HSE06 gives MgCd7Si4 in P-43m, No. 215 (remark: doubtful: it includes the strain energy of another functional's geometry) an energy of mixing from Mg2Si and Cd2Si in the Fm-3m structure of -5.673 meV/atom.